Simulation summary

With r2SCAN, we obtain for BaIr$_2$Sn$_2$ [I4/mmm, No. 139] a unit-cell edge length a of 4.479 Å and a length of lattice vector c of 12.01 Å.
With PBEsol, we obtain for neutral V$_{Co}$ (site 1 of 2) in B$_3$Co$_4$ [C2/c, No. 15] (42-atom cell) a N(E) within ~0.4 eV of E$_F$ of 0.974 states/eV per atom, a spin polarization near the Fermi level of -16.94 %, a net spin magnetic moment per cell of 5.181 μB and a largest atomic spin magnetic moment of 0.445 μB.
With r2SCAN, we obtain for Nb$_4$STe$_5$ [Cm, No. 8] a calculated E$_{gap}$ of 0.00 eV.
Calculations on CoGe [R$\bar{3}$m, No. 166] with r2SCAN yield an average volume per atom of 12.1 A^3/atom.
Calculations on Ca3InO [Pm-3m] with r2SCAN yield a unit-cell edge length a of 4.871 Å, a mass density of 3.606 g/cm^3, a mean nearest-neighbour distance of 2.637 Å and an average distance from Ca to its 2 nearest neighbors of 2.436 Å.
With r2SCAN+rVV10, we obtain for a neutral Cl-on-Ni antisite in Fr2NiCl6 [Fm-3m] (36-atom cell, from the pure elements) an E$_{form}$ of 5.43 eV.
With r2SCAN+rVV10, we obtain for O$_{F}$ in CrF$_6$Ni [R$\bar{3}$, No. 148] (1 in 24) a net spin magnetic moment per cell of 1 μB and a largest atomic spin magnetic moment of 1.821 μB.
Calculations on neutral Ta$_{Li}$ in LiNa$_2$S$_4$Ta [P$\bar{4}$2m, No. 111] (32-atom cell, from the pure elements) with vdW-DF-cx yield an E$_{form}$ of 2.66 eV.
Calculations on GeHfRh [P31m, No. 157] with PBEsol yield a N(E) within ~0.4 eV of E$_F$ of 0.588 states/eV per atom.
With PBEsol, we obtain for Pd$_2$Pu [Fd$\bar{3}$m, No. 227] a mass density of 13.97 g/cm^3, a mean nearest-neighbour distance of 2.832 Å, a unit-cell edge length a of 7.574 Å and an average distance from Pd to its 6 nearest neighbors of 2.678 Å.
Calculations on neutral V$_{Hf}$ in HfMgN$_4$Sc$_2$ [P2/m, No. 10] (32-atom cell, from the pure elements) with r2SCAN yield an E$_{form}$ of 11.78 eV.
Calculations on CoMn$_4$Ni$_3$ [Im$\bar{3}$m, No. 229] with AM05 (remark: doubtful: it includes the strain energy of another functional's geometry) yield an E$_f$ of 0.08 eV/atom.
With AM05, we obtain for CoNi$_{12}$Rh$_3$ [P4/mmm, No. 123] (remark: doubtful: it includes the strain energy of another functional's geometry) an E$_f$ of 0.05 eV/atom.
Calculations on neutral V$_{Ir}$ in Ir$_2$NbRu [P4/mmm, No. 123] (32-atom cell, from the pure elements) with r2SCAN+D3(BJ)+SOC yield an E$_{form}$ of 3.72 eV.
Calculations on a neutral C interstitial in Au9Ag2Sn [P4/mmm] (24-atom cell) with vdW-DF3-opt1 yield a N(E) within ~0.4 eV of E$_F$ of 0.324 states/eV per atom.
Calculations on Ag$_{Ti}$ in Al$_2$Co$_4$NbTi [P$\bar{4}$m2, No. 115] (1 in 4) with r2SCAN yield a N(E) within ~0.4 eV of E$_F$ of 0.724 states/eV per atom.